Simulation summary

3R-MoSSe [R3m], freestanding sheet, 1 layer | r2SCAN (remark: doubtful) | ionization potential (IP): 6.22 eV
AlVC2 [P63mc], (10-10) surface, 8.6 Å film | LDA | ionization potential (IP): 5.44 eV
trigonal Sc2Ge2Se5 [P-3m1], freestanding sheet, 1 layer | LDA | ionization potential (IP): 6.26 eV
tetragonal Ge [P4_32_12], (001) surface plane, 10.7 Å film, hydrogen-capped | r2SCAN | ionization potential (IP): 5.27 eV
GeO2, (101) slab, about 7 Å thick | LAK | ionization potential (IP): 7.78 eV
layered hexagonal AlN, (0001) surface plane, 10.5 Å film | SCAN | ionization potential (IP): 5.55 eV; vs experimental value: AlN (P63mc): ionisation energy 9.5 eV (air-exposed epitaxial film, unchanged after sputter and anneal, synchrotron ARUPS)
rhombohedral Ga2In3P2As3 [R3m], (11-20) surface plane, 4.1 Å film | HSE06 | ionization potential (IP): 5.73 eV
monoclinic Ga5InTe6 [Cm], freestanding sheet, 1 layer | LDA | ionization potential (IP): 5.53 eV